Calculated properties

Task: estimate the r²SCAN result for Li substituting for Mg in ScGaMgO4 in R3m (1 in 4).
Answer: net spin moment of the cell 0.999 μB and largest spin moment on one atom 0.221 μB